DFT results

## monoclinic Mg2Zn3O5 in Cm, No. 8, +1.5% uniaxial strain along [100]
PBE results
remark: doubtful
directional harmonic mean hole mass ⟨1/mh*⟩⁻¹: 0.770 m₀

## ZrNbMo2 in P2/m
PBE results
density of states within about 0.2 eV of the Fermi energy: 1.043 states/eV per atom

## tetragonal RbCuTiN2 in P-4m2, No. 115, +1.6% biaxial strain in the (110) plane
GW (G0W0@LDA) results
theoretical direct gap Eg,dir: 1.750 eV

## trigonal Cu2ZrP2 in P-3m1, No. 164, -1.2% uniaxial strain along [0001]
PBEsol results
density of states within about 0.2 eV of the Fermi energy: 0.139 states/eV per atom
strain-induced change in total energy: 1.439 meV atom⁻¹

## Ru, at 6 GPa
GFN1-xTB (tight binding) results
remark: without LO-TO splitting
highest optical phonon frequency at Γ: 225 1/cm

## tetragonal HfNbN2 in P4/mmm, No. 123
r2SCAN results
remark: doubtful
⟨vF⟩: 8.440 10⁵ m/s

## tetragonal La2MnAlO6 in P4/mmm, No. 123, at 5 GPa
LDA results
remark: doubtful
net spin moment: 0.36 μB per atom

## tetragonal TlGaAs2 in P4/mmm, No. 123
PBEsol results
ΔEf: 0.25 eV atom⁻¹